Simulation summary

Q: What does r2SCAN give for a F<sub>N</sub>-H<sub>i</sub> pair in GaN (charge +1, C1 symmetry, atom: the defect's F, with 2 Ga and 1 H as neighbours)?
A: The highest local vibrational mode (LVM) frequency with only this atom allowed to move is 438 1/cm, the second-highest vibrational wavenumber from the single-atom partial Hessian (all other atoms frozen) is 371 1/cm and the lowest principal Einstein frequency of the atom with the rest of the lattice held fixed is 133 1/cm.

Task: estimate the B2GP-PLYP-D3(BJ)//ωB97X-D3(BJ) result for the gas-phase dissociation RhCl(NH2) → RhCl + NH2 (remark: not checked against measurements; a ground state's spin is unsure).
Answer: 0 K bond dissociation energy 2.45 eV

Task: estimate the r2SCAN+SOC result for LaIr3B2 [P6/mmm] (r2SCAN structure).
Answer: ⟨v<sub>F</sub>⟩ 4.95 ×10⁵ m/s

Q: What does HISS give for a Ga<sub>Si</sub>-C<sub>i</sub> pair in Si (total spin moment of 0 μB in the +1 charge state and 1 μB in the 0 charge state, with a metastable structure in the 0 charge state) (remark: it has rearranged away from the named sites)?
A: The mass-weighted lattice relaxation ΔQ between the +1 and 0 charge states is 8.14 amu^½ Å and the maximum ionic displacement between the +1 and 0 charge states is 0.93 Å.

Task: estimate the r2SCAN result for an O atom (bonded to 4 In; 2.91 Å from the defect) at interstitial H (charge -1; as a hydroxyl; nearest metals Zn at 2.2 Å, In at 2.4 Å, In at 2.6 Å, Ga at 2.7 Å and Zn at 3.2 Å) in amorphous In-Ga-Zn oxide (In:Ga:Zn = 4:1:1) (remark: not checked against measurements; a learned potential made the glass; the structure isn't a minimum in HSE06; metals trap two of the electrons, and in HSE06 such forms are almost never as stable as charge +1; includes a lasting rearrangement of the glass; without the cell's charged background, about 0.2 eV higher per unit of positive charge; with the core hole its sign may differ).
Answer: O 1s binding energy shift without final-state effects, relative to the O average in the defect-free film 0.03 eV and initial-state chemical shift of the O 1s XPS binding energy from the same atom's defect-free value 0.61 eV

Task: estimate the TASK result for a Si dangling bond (backed by one Ge, one O and one Si) with added O near the interface of HfO2/SiO2 on Si0.75Ge0.25(001) strained to Si (d = 0.6 Å into Si<sub>0.75</sub>Ge<sub>0.25</sub>, measured from interface 1 (SiO<sub>2</sub> on the upper (001) face of Si<sub>0.75</sub>Ge<sub>0.25</sub>)) (remark: one site in one model; a metastable level in HSE06; a lower structure may be missing; the passivant also bonds to other atoms; the defect moves or rebonds away from this site; the same calculation in HSE06 missed its lab check).
Answer: ε(+1/0) − E<sub>VBM</sub>, Si<sub>0.75</sub>Ge<sub>0.25</sub> 0.47 eV

Q: What does rev-vdW-DF2 give for the reaction Ti(N(CH3)2)Cl* → Ti(N(CH3)2)* + Cl* on Al-terminated γ-TiAl(110) (remark: this method puts whole depositions too far uphill)?
A: The reaction energy at infinite separation of the adsorbed species is 0.97 eV.

Q: What does LAK + Boltzmann transport with a constant mean free path give for CGaY<sub>3</sub> [Pm-3m] (r2SCAN lattice parameters and atomic positions) (remark: not checked against measurements; its Fermi surface is small, so slight doping could change this greatly)?
A: The transverse ordinary magnetoresistance Δρ/ρ<sub>0</sub> (three-axis mean, B × mean free path = 100 T·nm) is 7.4 %, the transverse ordinary magnetoresistance Δρ/ρ<sub>0</sub> (three-axis mean, B × mean free path = 1000 T·nm) is 230 %, the three-axis-averaged longitudinal orbital magnetoresistance at Bλ = 100 T·nm is 1.6 % and the three-axis-averaged longitudinal orbital magnetoresistance at Bλ = 1000 T·nm is 12 %.

Task: estimate the rev-vdW-DF2 result for Al–ligand bond scission in Al(CH<sub>3</sub>CH(CH<sub>2</sub>)CH<sub>3</sub>)F* yielding AlF* and CH<sub>3</sub>CH(CH<sub>2</sub>)CH<sub>3</sub>* on the Al/Co-terminated (110) surface of CoAl (remark: this method puts whole depositions too far uphill).
Answer: reaction energy at infinite separation of the adsorbed species -0.27 eV

Task: estimate the RPBE//rev-vdW-DF2 result for the reaction CHCHCHCHC* + O* → CCHCHCHC* + OH* on Rh(111).
Answer: transition-state energy relative to the separately adsorbed reactants 1.39 eV

Task: estimate the optB88-vdW//r2SCAN+rVV10 result for the reaction SiMe3Cl → SiC2H6* + CH3* + Cl* (SiMe3Cl = chlorotrimethylsilane) on bare (0001) face of ruthenium (1.01 nm² supercell) (remark: r2SCAN+rVV10 missed its lab check on barriers).
Answer: activation barrier from the adsorbed state 0.70 eV and TS energy relative to separated reactants -0.06 eV

Task: estimate the ωB97X-D3(BJ) result for gaseous ZnCl(dmae) (name: chloro(2-dimethylaminoethoxo)zinc).
Answer: Zn–Cl distance 2.129 Å, Zn–O distance 1.835 Å, Zn–N distance 2.138 Å, ∠Cl–Zn–N 114 °, ∠Cl–Zn–O 157 ° and ∠N–Zn–O 89 °